DFT results

formula, space group, case, functional, remark, result
amorphous HfO2 surface bearing 6.7 OH groups per nm², -, "(1-ethyl-1,4-cyclohexadiene)(ethylbenzene)ruthenium adsorbed, 10 Pa gas pressure, 1.19 nm² cell", transition-state theory on HSE06-D3(BJ)//r2SCAN+rVV10, not checked against measurements; crowded by its periodic images; one patch of a glass that a learned potential made, "log10 of the equilibrium fractional coverage by the intact molecule, ignoring reactions (250 °C) -0.3"
"InGaZnO4 (amorphous, low density, 5.24 g/cm³)", -, "O atom (bonded to 2 In and 2 Zn; 3.75 Å from the defect) at an O vacancy (charge 0; the missing O was bonded to 1 In, 1 Ga and 2 Zn; nearest metals Ga at 1.5 Å, In at 1.9 Å, Zn at 2.4 Å, Zn at 2.5 Å and Zn at 3.6 Å)", r2SCAN meta-GGA, such values missed their lab check; a learned potential made the glass, quadrupole coupling C_Q of ¹⁷O -1.61 MHz; field-gradient asymmetry η 0.89
SnCl4 on an initially clean (100) surface of TiN, -, "coverage 0.86 × 10¹⁴ cm⁻², molecular state", vdW-DF2, -, shortest bond from adsorbate Cl to surface Ti 2.59 Å
Mo(110) (clean surface), -, "reaction Hf(OtBu)4 → C16H35HfO4* + H* (by C-H scission; Hf(OtBu)4 = tetrakis(tert-butoxo)hafnium), 1.54 nm² supercell", r2SCAN+rVV10, not checked against measurements, reaction energy (from the separated reactants to the adsorbed products) -3.57 eV
gaseous MoCp2H2, -, name: bis(cyclopentadienyl)dihydridomolybdenum, ωB97M-V//ωB97X-D3(BJ), not checked against measurements; the ion is at best metastable, adiabatic electron affinity -0.51 eV; anion vertical detachment energy 0.68 eV
amorphous SiO2 surface bearing 4.1 OH groups per nm², -, "inhibitor layer of (dimethylamino)trimethylsilane (bound by SiMe3(NMe2) + H* → SiC3H9* + C2H7N), 1.45 nm² supercell", ωB97M-V//r2SCAN+rVV10, r2SCAN+rVV10 missed its lab check on layers' densities and losses; one patch of a glass that a learned potential made; the slab has a lower form, saturation coverage (until sites run out or further molecules gain over 0.5 eV less than the first) 2.8 molecules per nm²
gaseous YCp, -, name: (cyclopentadienyl)yttrium, ωB97X-D3(BJ), a ground state's spin is unsure, Hirshfeld charge on the Y atom 0.20 e; Hirshfeld charge on the cyclopentadienyl ligand -0.20 e
polar orthorhombic Hf0.5Zr0.5O2 (space group 29) with cation-site La at 6.25% and compensating O vacancies on 1.56% of the O sublattice, -, "(001) film, +1% biaxial strain, one Hf15Zr15La2O63 SQS", r2SCAN meta-GGA, not checked against measurements, mean static permittivity (at fixed strain) 25.9; static permittivity normal to the film (at fixed strain) 27.4; mean optical permittivity 4.82; static permittivity along the long axis a (at fixed strain) 22.5; static permittivity along b (at fixed strain) 28.0; static permittivity along the polar axis c (at fixed strain) 27.4
CHCHCHCHCH(ads) → CHCHCH(ads) + C2H2(ads) on Cu(111), -, -, harmonic transition-state theory on optB88-vdW//rev-vdW-DF2, the same calculation in rev-vdW-DF2 missed its lab check on barriers, "log10 of the forward rate constant in s⁻¹ (200 °C) -1.2; log10 of the forward rate constant in s⁻¹ (300 °C) 1.3; log10 of the forward rate constant in s⁻¹ (400 °C) 3.1; log10 of the backward rate constant in s⁻¹ (300 °C, per site at unit coverages) 7.9"
amorphous 3:1:1 indium-gallium-zinc oxide, -, "O atom (bonded to 2 In and 2 Ga; 3.24 Å from the defect) at interstitial H (charge -1; as a hydroxyl; nearest metals Zn at 2.3 Å, Zn at 2.5 Å, In at 2.5 Å, In at 2.8 Å and Ga at 3.0 Å)", LAK on r2SCAN geometries, "such values missed their lab check; a learned potential made the glass; metals trap two of the electrons, and in HSE06 such forms are almost never as stable as charge +1; includes a lasting rearrangement of the glass", quadrupole coupling C_Q of ¹⁷O -1.64 MHz
the gas-phase reaction AlBr3(PH3) → AlBr3 + PH3, -, -, PBE0-D3(BJ), this method missed its lab check, bond dissociation enthalpy at 298 K 84.6 kJ/mol; reaction entropy at 298 K and 1 bar 140 J/(mol K)
amorphous In-Ga-Zn oxide (In:Ga:Zn = 3:2:1), -, "In atom (bonded to 6 O; 3.70 Å from the defect) at an O vacancy holding one H (charge +1; as H on metal; the missing O was bonded to 2 In and 1 Zn; nearest metals In at 1.9 Å, Zn at 2.3 Å, In at 2.6 Å, Ga at 2.9 Å and Ga at 3.3 Å)", r2SCAN meta-GGA, "such values missed their lab check, which had only other elements; a learned potential made the glass; includes a lasting rearrangement of the glass; the sign means little, as η is near 1", quadrupole coupling C_Q of ¹¹⁵In -159 MHz; field-gradient asymmetry η 0.90
ordered Hf0.5Zr0.5O2, #7, "Ti(Hf), polar orthorhombic phase, Hf and Zr in alternate (001) planes, charge +2, spin 1, about C1 symmetry, nucleus: Zr with 7 O at 2.10 to 2.23 Å, 2.19 Å from the atom with the most spin", HSE06 hybrid DFT, "a lower, rearranged state exists", net spin on the atom (in its Voronoi cell) -0.012 electrons; net s spin on the atom (in its PAW sphere) -0.002 electrons; net p spin on the atom (in its PAW sphere) -0.001 electrons; net d spin on the atom (in its PAW sphere) -0.009 electrons
CH3CH(CH3)NCH2 adsorbed on Al/Ni-terminated NiAl(110), -, -, r2SCAN+rVV10//rev-vdW-DF2, the same calculation in rev-vdW-DF2 missed its lab check, "adsorption energy (negative if bound) -1.40 eV; formation energy (against CH4(g), NH3(g) and H2(g)) 3.31 eV"
Be-substituted rocksalt MgO (4 Be_Mg per 16-f.u. cell), -, "one quasi-random cell, (111) film clamped to the lattice of NbN, space group P1, pseudocubic axes a ≤ b ≤ c, single domain at 0 K and fixed strain", r2SCAN+rVV10 with PBEsol's Born charges and ε∞, "this method missed its lab check; the rock-salt cell is probably only metastable; the rock-salt cell is far from its ideal form; for one orientation of the dopants; r2SCAN+rVV10 misses the rise in permittivity seen in real (Be,Mg)O films", mean static permittivity 10.8; static permittivity normal to the film 11.3; static permittivity along a 6.22; static permittivity along b 8.20; static permittivity along c 18.0
gaseous tetrakis(dimethylamido)tin (Sn(NMe2)4), -, "Sn atom (bonded to 4 N), in the isolated-molecule limit", RPBE ΔSCF on r2SCAN+rVV10 geometries, -, core-level Sn 3d5/2 binding-energy shift (relative to Sn bonded to 4 C in gaseous SnMe4) 0.20 eV